Computed values

PBEsol on rescaled r2SCAN geometries predicts that diffusion of interstitial helium in intermetallic Ni$_{3}$Al (Pm-3m, #221) (remark: not checked against measurements; run without spin, though r2SCAN would give the crystal moments) has a migration barrier for 3D diffusion without ZPE correction of 0.75 eV and a ZPE-corrected 3D migration barrier (ZPE from r2SCAN) of 0.76 eV.
RPBE on rescaled r2SCAN geometries gives Cl migration by the interstitial mechanism in RuO2 (P42/mnm) (at rest Cl takes a site of O and pushes that atom out) (remark: not checked against measurements; run without spin, though r2SCAN would give the crystal moments; an unconverged hop may be higher; reaching this path from the most stable site may cost more) a migration barrier for 3D diffusion without ZPE correction of 1.07 eV and a ZPE-corrected 3D migration barrier (ZPE from r2SCAN) of 1.06 eV.